Within HSE06 on r²SCAN+rVV10 geometries, a 5-layer stack of BN in Ab Ca Ab Ba Ab stacking (sites lettered from the bottom, anions in capitals) (remark: not checked against measurements) is found to have a ⟨φ⟩_2 − ⟨φ⟩_1 (layer averages of the electrostatic potential at the atoms, numbered from the lowest layer) of -88.0 mV, a ⟨φ⟩_3 − ⟨φ⟩_2 (layer averages of the electrostatic potential at the atoms, numbered from the lowest layer) of 114.0 mV, a ⟨φ⟩_4 − ⟨φ⟩_3 (layer averages of the electrostatic potential at the atoms, numbered from the lowest layer) of 2.5 mV and a ⟨φ⟩_5 − ⟨φ⟩_4 (layer averages of the electrostatic potential at the atoms, numbered from the lowest layer) of -21.9 mV.

Within DFT-LDA, 4-layer WS2 with AbA BcB AbA BaB stacking (sites lettered from the bottom, anions in capitals) (remark: not checked against measurements) is found to have a ⟨φ⟩_2 − ⟨φ⟩_1 (layer averages of the electrostatic potential at the atoms, numbered from the lowest layer) of -65.6 mV, a ⟨φ⟩_3 − ⟨φ⟩_2 (layer averages of the electrostatic potential at the atoms, numbered from the lowest layer) of 76.9 mV and a ⟨φ⟩_4 − ⟨φ⟩_3 (layer averages of the electrostatic potential at the atoms, numbered from the lowest layer) of -12.3 mV.

a 5-layer stack of WSe2 in AbA CaC AbA CaC AbA stacking (sites lettered from the bottom, anions in capitals) was studied in DFT-LDA (remark: not checked against measurements), where its ⟨φ⟩_2 − ⟨φ⟩_1 (layer averages of the electrostatic potential at the atoms, numbered from the lowest layer) equals 76.1 mV, its ⟨φ⟩_3 − ⟨φ⟩_2 (layer averages of the electrostatic potential at the atoms, numbered from the lowest layer) equals -60.9 mV, its ⟨φ⟩_4 − ⟨φ⟩_3 (layer averages of the electrostatic potential at the atoms, numbered from the lowest layer) equals 60.9 mV and its ⟨φ⟩_5 − ⟨φ⟩_4 (layer averages of the electrostatic potential at the atoms, numbered from the lowest layer) equals -76.1 mV.

a 5-layer stack of MoS2 in AbA CaC BcB CbC BaB stacking (sites lettered from the bottom, anions in capitals) was studied in r²SCAN+rVV10 (remark: not checked against measurements), where its ⟨φ⟩_2 − ⟨φ⟩_1 (layer averages of the electrostatic potential at the atoms, numbered from the lowest layer) equals 62.7 mV, its net electron transfer from layer 1 to the overlying layer 2 equals -1.79 ×10¹² cm⁻², its ⟨φ⟩_3 − ⟨φ⟩_2 (layer averages of the electrostatic potential at the atoms, numbered from the lowest layer) equals 55.6 mV, its net electron transfer from layer 2 to the overlying layer 3 equals -1.76 ×10¹² cm⁻², its ⟨φ⟩_4 − ⟨φ⟩_3 (layer averages of the electrostatic potential at the atoms, numbered from the lowest layer) equals -0.3 mV and its net electron transfer from layer 3 to the overlying layer 4 equals 0.00 ×10¹² cm⁻².